Computed values

1. Pd12RhMn3 in No. 123: r²SCAN local magnetic moment on Rh 1.26 Bohr magnetons
2. InHgBa4 in No. 123: r²SCAN width of the energy range where the principal components of Re ε differ in sign 0.00 eV, mean ε2 over 800–2500 nm (interband only, no Drude term) 26
3. IrMg8 in No. 139: r²SCAN ΔE_f -0.09 eV atom⁻¹
4. TiW5 in Cmmm: r²SCAN density of states at the Fermi energy 0.50 per eV per atom
5. ceria (CeO2) in Fm-3m: r²SCAN number of electrons in occupied 5d states per Ce atom 1.3, occupied Ce 5d band centre relative to the VBM -2.52 eV, number of electrons in occupied 4f states per Ce atom 0.9, occupied Ce 4f band centre relative to the VBM -1.01 eV, number of electrons in occupied 2p states per O atom 4.6, occupied O 2p band centre relative to the VBM -1.58 eV
6. FeBiO4 in No. 88: r2SCAN+U largest spin magnetic moment in an atom-centered sphere 3.83 Bohr magnetons
7. CH6N2O3 in No. 60: r2SCAN+rVV10 m_h* along a 2.3 m_e, b-axis hole effective mass 7.3 m_e, c-axis hole mass m_h,c 22 m_e
8. FeGeAsO in P4/nmm: r2SCAN+rVV10 EFG V_zz (As) -4.92 ×10²¹ V/m², η_Q(As) 0.13, unsigned quadrupole coupling constant (QCC) of As 37.0 MHz, max. NQR freq. (As) 18.6 MHz, EFG V_zz (O) -4.46 ×10²¹ V/m², η_Q(O) 0.15
9. CsCoCl3 in P63/mmc: r2SCAN+U+rVV10 paramagnetic Curie temperature θ_p -37 K [measured: Curie-Weiss temperature -100 K]
10. NiYNaH6 in No. 216: r²SCAN Ni–H nearest-neighbor distance 1.63 Å, Na–H nearest-neighbor distance 2.41 Å, Y–H nearest-neighbor distance 2.41 Å
11. InMgYGe2 in No. 156: r²SCAN PDOS(E_F) of yttrium 4d orbitals per eV per atom of Y 0.21, PDOS(E_F) of indium 5s orbitals per eV per atom of In 0.025, PDOS(E_F) of indium 5p orbitals per eV per atom of In 0.028, PDOS(E_F) of germanium 4s orbitals per eV per atom of Ge 0.006, PDOS(E_F) of germanium 4p orbitals per eV per atom of Ge 0.068
12. FeTi2O5 (iron dititanate) in No. 15: HSE maximum absolute local magnetic moment on Fe (atomic-sphere integration) 3.48 Bohr magnetons
13. AuPt2Ge4 in No. 166: r²SCAN (ρλ)_max (worst transport axis) 25.2 ×10⁻¹⁶ Ω m²
14. CeNaTe2 in No. 166: r2SCAN+rVV10 average volume per atom 33.5 Å³ per atom
15. FeK2P2O7 in No. 113: r2SCAN+U K_0 51 GPa
16. W2ZrBa2N6 in No. 166: r²SCAN mean net atomic charge of Ba from Bader analysis 1.53 e, mean net atomic charge of Zr from Bader analysis 2.54 e, mean net atomic charge of W from Bader analysis 1.82 e, mean net atomic charge of N from Bader analysis -1.54 e